{"compound": "amorphous InGaZnO4 (cooled at 3 K/ps)", "system": "O atom (bonded to 1 In and 3 Ga; to 3 Ga without the defect; 2.63 Å from the defect) at an O vacancy (charge +2; the missing O was bonded to 2 In and 2 Ga; nearest metals Ga at 2.0 Å, Ga at 2.3 Å, In at 2.5 Å, In at 2.5 Å and Ga at 3.0 Å)", "method": "r²SCAN", "remark": "such values missed their lab check; a learned potential made the glass", "quadrupole coupling C_Q of ¹⁷O [MHz]": 1.83, "field-gradient asymmetry η": 0.89}